At the HSE06 hybrid DFT level, rhombohedral SiAsH [R-3] shows a theoretical band gap of 2.77 eV.
According to r2SCAN meta-GGA, monoclinic TlFe4S5 [C2/m] has a volume of 24.2 Å³ per atom.
According to r2SCAN meta-GGA, LiSiON [Pmn21] has a net magnetic moment of 0.00 μB per atom.
According to r2SCAN+rVV10, rhombohedral Ra2MgMoO6 [R-3m] has a density of 7.72 g/cm³, an energy above competing phases of 40 meV/atom and a cohesive energy of 5.65 eV/atom.
At the the learned potential PET-MAD, at its own relaxed structure and not DFT's level, orthorhombic Cs2CuClF3 [Immm] shows a volume in a learned potential, at its own relaxed structure of 22.50 Å³ per atom, a formation energy in a learned potential, at its own relaxed structures of -2.181 eV per atom and an energy above rivals in a learned potential, at its own relaxed structures of 111 meV per atom.
According to diffusion Monte Carlo on cohesion (with LDA's fixed nodes), trigonal Na2CaO2 [P-3m1] has a cohesive energy by diffusion Monte Carlo of 4.00 eV per atom.
At the DFT (PBE) level, hexagonal HfTaN2 [P63/mmc] shows a net magnetic moment of 0.00 μB per atom.
At the DFT (PBE) level, SbBO3 [C2] shows a formation energy of -1.83 eV per atom.
At the r2SCAN+U fit to orders level, CrF3 [R-3c] (transition: Néel) shows a Curie-Weiss temperature by the fit to orders of -25 K, a magnon bandwidth by the fit to orders of 6 meV and a magnon speed by the fit to orders of 1.8 km/s. Experimentally, CrF3 (R-3c) has a Curie-Weiss temperature of -124 K.
According to r2SCAN+rVV10, trigonal Ga2ZrS4 [P3m1] has a net magnetic moment of 0.00 μB per atom.
At the r2SCAN+D4 level, orthorhombic LiScSe2 [Imma] shows a volume of 20.0 Å³ per atom.
At the GW (G0W0@r2SCAN) level, rhombohedral KSrCl3 [R3c] shows a theoretical band gap of 8.55 eV.
According to r2SCAN+rVV10, cubic Rb2TlLuBr6 [Fm-3m] has a volume of 39.4 Å³ per atom.
At the HSE06 hybrid DFT level, B-niobium(V) oxide [C2/c] shows a theoretical band gap of 4.11 eV. Measurements on Nb2O5 (amorphous) find a band gap of 3.4 eV.
At the r2SCAN+rVV10 level, Sr3Fe2O5(OH)4 [P1] shows a density of 4.87 g/cm³, an energy above competing phases of 73 meV/atom and a cohesive energy of 4.80 eV/atom.
At the HSE06 hybrid DFT level, orthorhombic IrSbSe [Pca21] shows a theoretical band gap of 1.55 eV.